Task: estimate the DFT (PBE) result for triclinic Li4WO5 (space group P-1).
Answer: volume 9.2 A^3/atom